Simulation summary

Task: estimate the RPBE//rev-vdW-DF2 result for the reaction Ir(cod)* + O* → Ir* + cyclo[CH(O)CH2CH2CHCHCH2CH2CH]* on Ir(100) (cod: 1,5-cyclooctadiene) (remark: this method puts whole depositions too far uphill).
Answer: reaction energy with each species adsorbed separately 1.87 eV

Task: estimate the optB88-vdW//rev-vdW-DF2 result for the reaction of adsorbed AlF with adsorbed H to form adsorbed Al and adsorbed HF on Al-terminated Ni2Al3(10-11) (remark: this method puts whole depositions too far uphill).
Answer: reaction energy with each species adsorbed separately 2.07 eV

Task: estimate the r2SCAN+rVV10//rev-vdW-DF2 result for conversion of Mo(acac)* and H* into Mo* and Hacac* on an Mo(111) slab (Hacac: acetylacetone (enol), acac: acetylacetonate) (remark: this method puts whole depositions too far uphill).
Answer: reaction energy with each species adsorbed separately 1.12 eV

Task: estimate the RPBE//rev-vdW-DF2 result for the Langmuir–Hinshelwood step HCOOH* + O* → HCOO* + OH* on the (10-15) surface of Ru precovered with 8.9 O per nm² (surface cell area 1.35 nm²) (remark: not checked against measurements; the layer rearranges into a higher form than its reference, and a lower one may exist; the search may have missed a lower arrangement of the layer).
Answer: reaction energy with each species adsorbed separately -0.76 eV

Q: What does r2SCAN on r2SCAN+rVV10 geometries give for the reaction Si-O + HF → Si-F + H-O of one molecule with one Si-O bond in non-crystalline La2Si2O7 (at one 1.61 Å bond of the attacked SiO4 unit, selected for low transition-state energy, the leaving O bound to 1 Si and 2 La at 121° and 125° from the bond) (remark: the same calculation in r2SCAN+rVV10 missed its lab check on reaction energies; a learned potential made the glass; other bonds change too; the search is unsure in glasses with a metal; the attacked bond doesn't fully break)?
A: The overall reaction energy from the free gas molecule and guest-free glass to the product (negative if downhill) is -0.49 eV.

Task: estimate the r2SCAN+rVV10//rev-vdW-DF2 result for the reaction Al(dmap)(CH3)2* → Al(dmap)(CH3)* + CH3* on Al-terminated θ-CuAl2(001) precovered with 3.3 dmap per nm² (1.83 nm² cell, dmap: 1-dimethylamino-2-propoxide) (remark: this method puts whole depositions too far uphill).
Answer: reaction energy with each species adsorbed separately 1.21 eV

Task: estimate the rev-vdW-DF2 result for the reaction SiH3CH3* → CH3* + SiH3* on Si-terminated tetragonal MoSi2(112) precovered with 3.6 (Cp) per nm² (surface cell area 1.65 nm²) (remark: not checked against measurements; the layer rearranges into a higher form than its reference, and a lower one may exist; the search may have missed a lower arrangement of the layer).
Answer: reaction energy with each species adsorbed separately -0.01 eV

Q: What does optB88-vdW//rev-vdW-DF2 give for the reaction Ru(Me-amd)(CO)* → Ru(Me-amd)* + CO* on Al/Ru-terminated RuAl(110) (Me-amd: N,N'-dimethylacetamidinate) (remark: this method puts whole depositions too far uphill)?
A: The reaction energy with each species adsorbed separately is -0.19 eV.

Task: estimate the optB88-vdW//rev-vdW-DF2 result for CH3CH(CH3)O* → CH3CH(CH2)O* + H* on the Si/Ti-terminated C54-TiSi2(131) surface (lattice parameters a < b < c) (remark: not checked against measurements).
Answer: reaction energy with each species adsorbed separately 0.26 eV

Q: What does optB88-vdW//rev-vdW-DF2 give for the surface reaction SiCl2N(C(CH3)(NCH3))(CH3)(ads) → Me-amd(ads) + SiCl2(ads) on CoSi2(110) (Co/Si termination) (Me-amd: N,N'-dimethylacetamidinate) (remark: not checked against measurements)?
A: The reaction energy with each species adsorbed separately is -0.10 eV.

Task: estimate the r2SCAN+rVV10//rev-vdW-DF2 result for SiH2I2* dissociation to SiH2I* + I* over Si-precovered, Si-terminated NbSi2(10-12) (13.7 adatoms/nm²) (surface cell area 1.53 nm²) (remark: not checked against measurements; the surface itself rearranges; the layer has a lower arrangement that the search missed).
Answer: reaction energy with each species adsorbed separately -1.30 eV

Task: estimate the rev-vdW-DF2 result for the dissociation of adsorbed SiBr3CH3 to adsorbed SiBr3 and CH3 on Si-terminated HfSi(210) (lattice constants b < c < a) (remark: not checked against measurements).
Answer: reaction energy with each species adsorbed separately -0.89 eV

Q: What does RPBE//rev-vdW-DF2 give for the reaction CH2C(O)CHCCH* → CH2C(O)CHCC* + H* on Al-terminated NiAl(100) (remark: not checked against measurements)?
A: The reaction energy with each species adsorbed separately is 0.48 eV.

Task: estimate the rev-vdW-DF2 result for the formation of Mo(NH2)(CO)3* and CO* from Mo(NH2)(CO)4* on the Mo/N-terminated (001) facet of β-phase Mo2N (remark: this method puts whole depositions too far uphill; a ligand is bound by another atom than usual).
Answer: reaction energy with each species adsorbed separately 0.00 eV

Q: What does optB88-vdW//rev-vdW-DF2 give for the reaction CHCCH(O)CHCCH* + O* → CHCCHCH(O)CC* + OH* on Rh(100) (remark: not checked against measurements)?
A: The reaction energy with each species adsorbed separately is 0.24 eV.

Task: estimate the HSE06-D3(BJ)//r2SCAN+rVV10 result for the ligand transfer F* + Hhfac → hfac* + HF, which hands hfac to a top Sn atom (originally bonded to 5 O and 1 F) on fluorinated rutile SnO2(110), with 9.3 F per nm² (1.29 nm² cell) (remark: not checked against measurements; its electronic state is in doubt; sensitive to the slab's thickness).
Answer: ΔE_r from isolated reactants to desorbed products 0.49 eV and E_des of the gaseous product 0.33 eV